Simulation summary

| crystal | case | method | remark | result |
|---|---|---|---|---|
| a-InGaZnO$_{4}$ (cooling rate 3 K/ps) | In atom (neighbours O at 2.14, 2.14, 2.17, 2.20 and 2.23 Å; nearest metal Zn at 3.13 Å; 2.63 Å from the defect) at interstitial H (charge +1; as a hydroxyl; nearest metals Ga at 2.3 Å, Ga at 2.4 Å, In at 2.6 Å, Ga at 3.0 Å and Ga at 3.0 Å) | DFT-r2SCAN | such values missed their lab check, which had only other elements; a learned potential made the glass | ¹¹⁵In NMR quadrupolar coupling parameter C_Q 204 MHz; electric field gradient asymmetry parameter 0.43 |
| amorphous In-Ga oxide (In:Ga = 1:1) | In atom (bonded to 7 O; 3.96 Å from the defect) at an O vacancy (charge 0; the missing O was bonded to 1 In and 2 Ga; nearest metals Ga at 1.4 Å, Ga at 1.6 Å, In at 2.6 Å, In at 3.8 Å and In at 3.9 Å) | LAK on r2SCAN geometries | such values missed their lab check, which had only other elements; a learned potential made the glass | ¹¹⁵In NMR quadrupolar coupling parameter C_Q 238 MHz |